Computed values

Compound & Space group & System & Theory & Result \\
\hline
(001) Rb₂CuCl₂Br₂ surface & #64 & 3.6 Å thick film & DFT (PBEsol) & ionization energy 5.57 eV \\
FeNi₂W & #123 & - & HSE06 hybrid DFT & N(E) within ~0.4 eV of E_F 0.491 states/eV per atom \\